Simulation summary

compound & symmetry & functional & N(E) within ~0.4 eV of E$_{F}$ [states/eV per atom] \\
\hline
monoclinic Ag-Cu-Au compound Ag$_{2}$CuAu$_{9}$ & C2/m & optB86b-vdW & 0.270 \\
orthorhombic Au-In compound AuIn$_{2}$ & Pnma & r²SCAN & 0.375 \\